Computed values

* Gd2Si2O7 (Fd-3m): r2SCAN theoretical band gap 4.3 eV